Simulation summary

Within GFN1-xTB (tight binding), Al8As7Sb (space group Pm) is found to have a lowest optical phonon at the zone centre (negative if imaginary) of -27.51 cm⁻¹.

rhombohedral Al2PSb (space group R3m) was studied in GGA-PBE, where its lowest optical phonon at the zone centre (negative if imaginary) equals 74.96 cm⁻¹.

BeZnSe2 (space group P3m1) (+1.5% shear strain between [1-100] and [0001]) was studied in PET-OMat-S (machine-learned potential), where its lowest optical phonon at the zone centre (negative if imaginary) equals 73.72 cm⁻¹.

Within r²SCAN, trigonal InGa2Al3N6 (space group P3m1) ((10-10) in-plane biaxial strain of -2.4%, no out-of-plane cell relaxation) is found to have a lowest optical phonon at the zone centre (negative if imaginary) of 66.15 cm⁻¹, a mean electronic relative permittivity of 4.926 and a long-wavelength refractive index (mean over directions) of 2.220.

monoclinic Pt3PdGeSi3 (space group Pm) was studied in MACE-MPA-0 (machine-learned potential), where its lowest optical phonon at the zone centre (negative if imaginary) equals 36.29 cm⁻¹.

cubic SrF2 (space group Fm-3m) (+2% biaxial strain in the (110) plane, other dimensions held) was studied in PET-OMat-S (machine-learned potential), where its lowest optical phonon at the zone centre (negative if imaginary) equals 171.9 cm⁻¹.

An ultrathin sheet of GeBr2 was studied in revPBE, where its lowest optical phonon at the zone centre (negative if imaginary) equals 22.37 cm⁻¹.

Within GGA-PBEsol, trigonal HgZnSe2 (space group P3m1) (+2% uniaxial strain parallel to [0001]) is found to have a lowest optical phonon at the zone centre (negative if imaginary) of 30.92 cm⁻¹.